{"compound": "α-cristobalite SiO2(101) with a single-silanol density of 4.9 nm⁻²", "system": "reaction O-In(NMe2)2* + NH3 → O-In(NH2)(NMe2)* + HNMe2 (co-reactant's ligand exchange; following O-H* + In(NMe2)3 → O-In(NMe2)2* + HNMe2; the grafted In is bonded to one O and one OH of the surface), A_cell = 1.63 nm²", "method": "r2SCAN+rVV10", "remark": "the saddle covers only a later part of the step; the starting surface has a lower form", "TS bond length of the new In-N bond [angstrom]": 2.11, "TS bond length of the new H-O bond [angstrom]": 1.27, "TS bond length of the new H-N bond [angstrom]": 1.03, "saddle-point distance R(N···H) of the bond broken in the reaction [angstrom]": 1.23, "saddle-point distance R(O···H) of the bond broken in the reaction [angstrom]": 1.99, "saddle-point distance R(In···N) of the bond broken in the reaction [angstrom]": 2.26}